Relaxed structures from a DFT study of the reaction GaH(g) → GaH* (adsorption of a growth species) on clean AlN(000-1)-2×2 with Al adatoms

They can include metastable forms and reference structures, such as a clean host or a free molecule. Learned potentials proposed many of the starting structures, and made any amorphous part.

A slab (Al51GaH19N51), relaxed in r2SCAN+rVV10 with the first 45 atoms held:
122
Lattice="10.7519 0 0 -5.3759 9.3114 0 0 0 27.5" pbc="T T F"
H 0.842 0.057 6
H 2.317 0.795 6
H 7.594 2.252 6
H 6.218 3.161 6
H 7.692 3.899 6
H 2.218 5.356 6
H 0.842 6.265 6
H 2.317 7.003 6
H -3.158 8.459 6
N 1.792 0 6.337
N 7.168 3.104 6.337
N 1.792 6.208 6.337
H 7.168 0 6.707
H -0.896 1.552 6.707
H 4.48 1.552 6.707
H 1.792 3.104 6.707
H -0.896 4.656 6.707
H 4.48 4.656 6.707
H -3.584 6.208 6.707
H -0.896 7.76 6.707
H 4.48 7.76 6.707
Al 1.792 0 8.287
Al 7.168 0 8.287
Al -0.896 1.552 8.287
Al 4.48 1.552 8.287
Al 1.792 3.104 8.287
Al 7.168 3.104 8.287
Al -0.896 4.656 8.287
Al 4.48 4.656 8.287
Al -3.584 6.208 8.287
Al 1.792 6.208 8.287
Al -0.896 7.76 8.287
Al 4.48 7.76 8.287
N 3.584 0 8.875
N 8.96 0 8.875
N 0.896 1.552 8.875
N 6.272 1.552 8.875
N -1.792 3.104 8.875
N 3.584 3.104 8.875
N 0.896 4.656 8.875
N 6.272 4.656 8.875
N -1.792 6.208 8.875
N 3.584 6.208 8.875
N -4.48 7.76 8.875
N 0.896 7.76 8.875
Al 3.585 0.001 10.767
Al 8.955 0.003 10.751
Al 0.897 1.549 10.753
Al 6.271 1.557 10.77
Al -1.794 3.106 10.767
Al 3.581 3.104 10.755
Al 0.899 4.655 10.764
Al 6.275 4.652 10.751
Al -1.788 6.207 10.76
Al 3.581 6.204 10.767
Al -4.474 7.757 10.761
Al 0.893 7.759 10.751
N 4.483 7.762 11.338
N 1.789 0.007 11.375
N -0.888 1.554 11.372
N 4.477 1.557 11.367
N 1.785 3.094 11.389
N 7.165 3.113 11.39
N -0.889 4.654 11.367
N 4.495 4.65 11.376
N 1.779 6.216 11.38
N 7.165 6.194 11.38
N -0.885 7.762 11.387
N 1.78 9.303 11.38
Al 4.468 1.571 13.245
Al -0.873 4.655 13.245
Al 4.484 7.767 13.2
Al 1.789 0.002 13.255
Al -0.893 1.55 13.252
Al 1.784 3.089 13.278
Al 7.165 3.12 13.28
Al 4.498 4.646 13.26
Al 1.774 6.218 13.263
Al 7.17 6.185 13.267
Al -0.88 7.765 13.276
Al 1.771 9.302 13.267
N 3.582 0.006 13.826
N 8.949 0.001 13.803
N 6.268 1.559 13.83
N -1.786 3.104 13.827
N -1.783 6.207 13.829
N 3.585 6.208 13.755
N -4.473 7.75 13.804
N 3.57 3.124 13.864
N 0.92 4.654 13.865
N 0.881 1.526 13.974
N 6.274 4.656 14.018
N 0.895 7.762 14.018
Al 3.638 6.3 15.579
Al 3.635 0.125 15.683
Al 6.139 1.578 15.687
Al -1.709 3.21 15.683
Al -1.703 6.106 15.686
Al 6.163 7.733 15.659
Al 3.616 9.205 15.658
Al 3.596 3.085 15.753
Al 0.874 4.657 15.752
Al 0.845 1.463 15.916
Al 6.277 4.667 16.006
Al 0.903 7.77 16.004
N 4.472 7.745 16.216
N 4.453 1.598 16.278
N -0.842 4.656 16.278
N 7.213 0.118 16.424
N 9.718 1.532 16.406
N 7.241 3.01 16.43
N 1.769 3.065 16.414
N 4.372 4.727 16.431
N 1.908 6.151 16.429
N -3.505 6.306 16.424
N -1.013 7.776 16.429
N -3.532 9.182 16.406
Al 8.06 1.552 17.23
Al -2.685 7.757 17.23
Al 2.959 5.127 17.607
Ga 1.811 3.153 18.349
H 1.151 2.025 19.174

A slab (Al51GaH19N51), relaxed in r2SCAN+rVV10 with the first 45 atoms held:
122
Lattice="10.7519 0 0 -5.3759 9.3114 0 0 0 27.5" pbc="T T F"
H 0.842 0.057 6
H 2.317 0.795 6
H 7.594 2.252 6
H 6.218 3.161 6
H 7.692 3.899 6
H 2.218 5.356 6
H 0.842 6.265 6
H 2.317 7.003 6
H -3.158 8.459 6
N 1.792 0 6.337
N 7.168 3.104 6.337
N 1.792 6.208 6.337
H 7.168 0 6.707
H -0.896 1.552 6.707
H 4.48 1.552 6.707
H 1.792 3.104 6.707
H -0.896 4.656 6.707
H 4.48 4.656 6.707
H -3.584 6.208 6.707
H -0.896 7.76 6.707
H 4.48 7.76 6.707
Al 1.792 0 8.287
Al 7.168 0 8.287
Al -0.896 1.552 8.287
Al 4.48 1.552 8.287
Al 1.792 3.104 8.287
Al 7.168 3.104 8.287
Al -0.896 4.656 8.287
Al 4.48 4.656 8.287
Al -3.584 6.208 8.287
Al 1.792 6.208 8.287
Al -0.896 7.76 8.287
Al 4.48 7.76 8.287
N 3.584 0 8.875
N 8.96 0 8.875
N 0.896 1.552 8.875
N 6.272 1.552 8.875
N -1.792 3.104 8.875
N 3.584 3.104 8.875
N 0.896 4.656 8.875
N 6.272 4.656 8.875
N -1.792 6.208 8.875
N 3.584 6.208 8.875
N -4.48 7.76 8.875
N 0.896 7.76 8.875
Al 0.893 1.549 10.751
Al 6.278 1.556 10.76
Al -1.79 3.104 10.769
Al 3.582 3.106 10.758
Al 0.899 4.659 10.764
Al 6.275 4.657 10.751
Al -1.792 6.205 10.758
Al 3.58 6.207 10.764
Al 0.897 7.758 10.753
Al 6.271 7.758 10.769
Al -1.799 9.308 10.76
Al 3.586 9.31 10.758
N 4.483 1.546 11.338
N 1.781 0.008 11.385
N -0.885 1.551 11.387
N 1.778 3.095 11.377
N 7.166 3.117 11.385
N -0.889 4.655 11.368
N 4.495 4.663 11.377
N 1.786 6.218 11.393
N 7.163 6.198 11.387
N -0.888 7.759 11.372
N 4.477 7.753 11.368
N 1.788 9.305 11.372
Al 4.485 1.544 13.201
Al -0.873 4.656 13.245
Al 4.468 7.74 13.245
Al 1.772 0.009 13.271
Al -0.88 1.546 13.276
Al 1.774 3.093 13.26
Al 7.17 3.126 13.27
Al 4.498 4.666 13.26
Al 1.784 6.222 13.282
Al 7.165 6.191 13.276
Al -0.892 7.761 13.252
Al 1.788 9.309 13.252
N 6.278 1.561 13.805
N -1.783 3.104 13.831
N 3.584 3.103 13.755
N -1.786 6.207 13.826
N 6.268 7.752 13.831
N -1.803 9.31 13.806
N 3.582 9.306 13.826
N 0.92 4.657 13.866
N 3.57 6.187 13.866
N 0.895 1.55 14.02
N 6.274 4.655 14.02
N 0.881 7.786 13.976
Al 3.637 3.011 15.578
Al 3.616 0.107 15.66
Al 6.163 1.577 15.66
Al -1.702 3.206 15.688
Al -1.709 6.102 15.683
Al 6.139 7.733 15.688
Al 3.634 9.187 15.683
Al 0.873 4.654 15.753
Al 3.597 6.226 15.753
Al 0.845 7.848 15.917
Al 0.902 1.541 16.006
Al 6.278 4.645 16.006
N 4.471 1.567 16.218
N -0.842 4.656 16.28
N 4.453 7.713 16.28
N 7.22 0.129 16.408
N 9.739 1.536 16.431
N 7.248 3.005 16.426
N 1.908 3.161 16.431
N 4.373 4.584 16.431
N 1.77 6.246 16.415
N -3.511 6.301 16.432
N -1.034 7.779 16.408
N -3.538 9.193 16.425
Al 8.067 1.554 17.231
Al -2.691 7.758 17.231
Al 2.96 4.184 17.608
Ga 1.819 6.161 18.35
H 1.165 7.292 19.176

A slab (Al51GaH19N51), relaxed in r2SCAN+rVV10 with the first 45 atoms held:
122
Lattice="10.7519 0 0 -5.3759 9.3114 0 0 0 27.5" pbc="T T F"
H 0.842 0.057 6
H 2.317 0.795 6
H 7.594 2.252 6
H 6.218 3.161 6
H 7.692 3.899 6
H 2.218 5.356 6
H 0.842 6.265 6
H 2.317 7.003 6
H -3.158 8.459 6
N 1.792 0 6.337
N 7.168 3.104 6.337
N 1.792 6.208 6.337
H 7.168 0 6.707
H -0.896 1.552 6.707
H 4.48 1.552 6.707
H 1.792 3.104 6.707
H -0.896 4.656 6.707
H 4.48 4.656 6.707
H -3.584 6.208 6.707
H -0.896 7.76 6.707
H 4.48 7.76 6.707
Al 1.792 0 8.287
Al 7.168 0 8.287
Al -0.896 1.552 8.287
Al 4.48 1.552 8.287
Al 1.792 3.104 8.287
Al 7.168 3.104 8.287
Al -0.896 4.656 8.287
Al 4.48 4.656 8.287
Al -3.584 6.208 8.287
Al 1.792 6.208 8.287
Al -0.896 7.76 8.287
Al 4.48 7.76 8.287
N 3.584 0 8.875
N 8.96 0 8.875
N 0.896 1.552 8.875
N 6.272 1.552 8.875
N -1.792 3.104 8.875
N 3.584 3.104 8.875
N 0.896 4.656 8.875
N 6.272 4.656 8.875
N -1.792 6.208 8.875
N 3.584 6.208 8.875
N -4.48 7.76 8.875
N 0.896 7.76 8.875
Al 3.582 3.107 10.75
Al 8.96 0.001 10.762
Al 0.894 1.549 10.751
Al 6.28 1.552 10.761
Al 8.959 3.102 10.771
Al 0.895 4.659 10.767
Al 6.275 4.654 10.75
Al -1.792 6.207 10.76
Al 3.581 6.21 10.766
Al -4.479 7.761 10.769
Al 0.897 7.758 10.753
Al -1.796 9.306 10.758
N 4.481 1.549 11.334
N 1.79 0.011 11.387
N -0.882 1.553 11.385
N 1.785 3.093 11.375
N 7.16 3.113 11.386
N -0.896 4.655 11.364
N 4.493 4.656 11.375
N 1.786 6.218 11.386
N 7.161 6.197 11.382
N -0.885 7.763 11.385
N 4.481 7.758 11.363
N 1.783 9.301 11.384
Al 4.49 1.548 13.185
Al -0.902 4.647 13.243
Al 4.476 7.767 13.242
Al 1.783 0.021 13.272
Al -0.889 1.551 13.279
Al 1.773 3.083 13.256
Al 7.161 3.12 13.275
Al 4.506 4.665 13.255
Al 1.783 6.217 13.273
Al 7.161 6.198 13.269
Al -0.872 7.757 13.27
Al 1.785 9.291 13.275
N 3.596 0.016 13.83
N 8.951 0.004 13.822
N 6.256 1.551 13.82
N 3.59 3.094 13.788
N 8.949 3.097 13.826
N 0.907 4.647 13.821
N -1.794 6.219 13.82
N 3.582 6.195 13.821
N -4.468 7.766 13.82
N 0.899 1.552 14.02
N 6.27 4.662 14.016
N 0.895 7.75 14.023
Al 3.614 3.054 15.605
Al 3.632 0.069 15.668
Al 6.267 1.549 15.67
Al -1.764 3.154 15.709
Al 0.779 4.648 15.678
Al -1.733 6.104 15.675
Al 3.638 6.31 15.678
Al 6.154 7.765 15.675
Al 3.61 9.256 15.702
Al 0.845 1.547 16.016
Al 6.303 4.638 16.007
Al 0.923 7.776 16.022
N -0.905 4.639 16.23
N 4.471 7.773 16.229
N 4.496 1.579 16.297
N 7.217 0.11 16.428
N 9.723 1.548 16.43
N 7.211 2.989 16.439
N 1.875 3.192 16.426
N 4.361 4.629 16.429
N 1.858 6.086 16.438
N -3.522 6.318 16.426
N -1.017 7.773 16.442
N -3.504 9.215 16.442
Al 2.688 4.651 17.264
Al -2.695 7.745 17.256
Al 8.087 1.542 17.502
Ga 4.454 2.002 18.198
H 8.005 1.542 19.081

A slab (Al51GaH19N51), relaxed in r2SCAN+rVV10 with the first 45 atoms held:
122
Lattice="10.7519 0 0 -5.3759 9.3114 0 0 0 27.5" pbc="T T F"
H 0.842 0.057 6
H 2.317 0.795 6
H 7.594 2.252 6
H 6.218 3.161 6
H 7.692 3.899 6
H 2.218 5.356 6
H 0.842 6.265 6
H 2.317 7.003 6
H -3.158 8.459 6
N 1.792 0 6.337
N 7.168 3.104 6.337
N 1.792 6.208 6.337
H 7.168 0 6.707
H -0.896 1.552 6.707
H 4.48 1.552 6.707
H 1.792 3.104 6.707
H -0.896 4.656 6.707
H 4.48 4.656 6.707
H -3.584 6.208 6.707
H -0.896 7.76 6.707
H 4.48 7.76 6.707
Al 1.792 0 8.287
Al 7.168 0 8.287
Al -0.896 1.552 8.287
Al 4.48 1.552 8.287
Al 1.792 3.104 8.287
Al 7.168 3.104 8.287
Al -0.896 4.656 8.287
Al 4.48 4.656 8.287
Al -3.584 6.208 8.287
Al 1.792 6.208 8.287
Al -0.896 7.76 8.287
Al 4.48 7.76 8.287
N 3.584 0 8.875
N 8.96 0 8.875
N 0.896 1.552 8.875
N 6.272 1.552 8.875
N -1.792 3.104 8.875
N 3.584 3.104 8.875
N 0.896 4.656 8.875
N 6.272 4.656 8.875
N -1.792 6.208 8.875
N 3.584 6.208 8.875
N -4.48 7.76 8.875
N 0.896 7.76 8.875
Al 3.581 0 10.771
Al 0.899 1.549 10.751
Al 6.272 1.552 10.766
Al 3.584 3.104 10.76
Al 8.956 3.099 10.759
Al 0.902 4.657 10.758
Al 6.272 4.656 10.75
Al -1.794 6.214 10.752
Al 3.583 6.207 10.769
Al -4.478 7.762 10.77
Al 0.896 7.758 10.752
Al 3.584 9.309 10.758
N -0.894 4.655 11.335
N 1.785 0.011 11.389
N -0.883 1.553 11.376
N 4.481 1.552 11.363
N 1.782 3.096 11.384
N 7.162 3.114 11.379
N 4.492 4.656 11.382
N 1.784 6.215 11.388
N 7.163 6.196 11.382
N -0.882 7.758 11.384
N 4.48 7.758 11.364
N 1.785 9.301 11.382
Al 4.475 1.545 13.241
Al -0.898 4.666 13.185
Al 4.49 7.758 13.243
Al 1.789 0.007 13.283
Al -0.868 1.546 13.257
Al 1.778 3.085 13.269
Al 7.148 3.122 13.259
Al 4.492 4.654 13.269
Al 1.782 6.229 13.274
Al 7.156 6.193 13.271
Al -0.875 7.764 13.273
Al 1.788 9.298 13.269
N 8.962 0.013 13.819
N 6.284 1.556 13.821
N -1.786 3.114 13.792
N 3.572 3.11 13.819
N 0.876 4.657 13.831
N -1.783 6.195 13.816
N 3.576 6.2 13.821
N -4.469 7.753 13.827
N -1.791 9.302 13.822
N 0.894 1.555 14.021
N 6.268 4.651 14.015
N 0.904 7.763 14.022
Al -1.762 3.155 15.61
Al 3.619 0.051 15.702
Al 6.156 1.547 15.678
Al 3.637 2.999 15.674
Al 0.81 4.662 15.669
Al -1.788 6.207 15.664
Al 3.644 6.31 15.676
Al 6.215 7.757 15.709
Al 3.649 9.213 15.676
Al 0.925 1.509 16.018
Al 6.272 4.69 16.007
Al 0.869 7.774 16.022
N 4.473 1.538 16.229
N 4.499 7.76 16.231
N -0.929 4.661 16.295
N 7.24 0.116 16.437
N 9.737 1.578 16.427
N 7.25 3.012 16.43
N 1.835 3.22 16.441
N 4.354 4.653 16.425
N 1.841 6.095 16.442
N -3.505 6.3 16.439
N -1.016 7.746 16.428
N -3.514 9.196 16.43
Al 8.067 1.551 17.263
Al 2.705 4.656 17.255
Al -2.69 7.785 17.5
Ga -1.301 4.471 18.199
H -2.649 7.712 19.08
